HfSeTe (Cm, #8)
functional: SG4
density of states within about 0.4 eV of the Fermi level: 0.215 states/eV per atom

FeCo2NiB4 (Pm, #6), C at the B position (site 3 of 4), 1 of 16 replaced
functional: r2SCAN
lattice constant a: 3.879 Å
lattice constant b: 3.012 Å
lattice constant c: 5.222 Å
mean distance from the doped site to its 9 nearest neighbours: 2.028 Å
change in volume per atom: -0.074 %

Sr3Mg2Cu2As4 (P-3m1, #164), Ca at the Mg position, 1 of 8 replaced
functional: r2SCAN
lattice constant a: 4.340 Å
lattice constant c: 16.02 Å
mean distance from the doped site to its 4 nearest neighbours: 2.768 Å
change in volume per atom: 1.340 %

Ca2AgGa6Sn (P-4m2), neutral Ca vacancy, 30-atom cell, from the pure elements
functional: PBEsol
formation energy: 2.42 eV

MnFe4Ni (P-1), neutral Fe vacancy (next to 9 Fe, 1 Mn and 2 Ni), 36-atom cell
functional: PBEsol
remark: doubtful
density of states within about 0.4 eV of the Fermi level: 1.289 states/eV per atom
spin polarisation near the Fermi level: 1.85 %
net spin moment of the cell: 8.656 μB
largest spin moment on one atom: 2.317 μB

NaCd2InS4 (I-42m)
functional: HISS
calculated band gap: 2.99 eV

Mg2Cd3STe4 (Cm), (010) surface, 9.0 Å film
functional: r2SCAN
ionization potential: 5.85 eV

Ga2S2Te (I41md, #109), Ta at the Ga position, 1 of 16 replaced
functional: HSE06
remark: doubtful
calculated widest gap near the Fermi level: 1.377 eV

Al5PAsSb3 (Imm2)
functional: PET-MAD-S 1.6 (machine-learned potential)
lowest optical phonon at the zone centre (negative if imaginary): 56.89 cm⁻¹

RhPtPd4 (C2/m, #12), (001) facet, 4.2 Å thick film
functional: PBEsol
work function: 5.40 eV

ZrRuAu2 (P4/mmm, #123), neutral Au-on-Zr antisite, 32-atom cell, μi = μi(pure element)
functional: PBEsol
formation energy: 3.17 eV

Nb3Si5C8 (P3m1, #156), Ta at the Nb position (site 3 of 3), Ta doping level: 16.7%
functional: HSE06
density of states within about 0.4 eV of the Fermi level: 0.243 states/eV per atom

ZrS2Br2, neutral S-on-Br antisite in a sheet, 30-atom cell, μi = μi(pure element)
functional: SevenNet-l3i5+D3(BJ) (machine-learned potential)
formation energy: 1.18 eV

InAl3As4 (P-4m2, #115), neutral As vacancy (site 5 of 5), 32-atom cell, μi = μi(pure element)
functional: PET-MAD-S 1.6 (machine-learned potential)
formation energy: 4.06 eV

Cd3NiAu2 (P4/mmm, #123)
functional: r2SCAN
density of states within about 0.4 eV of the Fermi level: 0.373 states/eV per atom

K5LiSb2 (R-3m, #166)
functional: HISS
calculated smallest direct gap: 1.466 eV

Pt3Cu (R-3m), (10-10) surface, 4.7 Å film
functional: r2SCAN
density of states within about 0.2 eV of the Fermi level: 1.314 states/eV per atom

Ag3VF8 (C222, #21), neutral Ag vacancy (2-fold site), supercell size: 36 atoms
functional: PBEsol
density of states within about 0.4 eV of the Fermi level: 0.394 states/eV per atom
spin polarisation near the Fermi level: -4.62 %
largest spin moment on one atom: 0.105 μB

Ba3Au4 (R-3)
functional: HISS
density of states within about 0.4 eV of the Fermi level: 0.489 states/eV per atom

Nb4VC5 (C2/m, #12), (110) facet, 11.8 Å thick film
functional: r2SCAN
mean distance to the nearest neighbour: 2.081 Å
distance between the film's outermost nuclei: 10.90 Å
shortest distance between two atoms: 1.874 Å

K3AgH4 (Imm2)
functional: PBEsol
volume: 19.1 Å³/atom

CaPd4Sn2 (I4/mcm), (101) surface, 5.8 Å film
functional: PET-OMat-S (machine-learned potential)
surface energy: 0.88 J/m2

Zr3Pd4Sb4 (I-42m, #121)
functional: HSE06
formation energy: -0.96 eV/atom

Pb7S3SeTe3 (Cm, #8), neutral Pb-on-S antisite (site 3 of 3), 42-atom cell, μi = μi(pure element)
functional: LDA
remark: doubtful: it includes the strain energy of another functional's geometry
formation energy: 2.68 eV